amorphous Ge27As26Te35S12; r²SCAN+rVV10 (remark: a learned potential made the glass); dens. 4.859 g/cm^3; modulus of elasticity 24.0 GPa; mean number of nearest neighbours 2.81; mean bond length ⟨d⟩ 2.532 angstrom; E_form 0.0186 eV per atom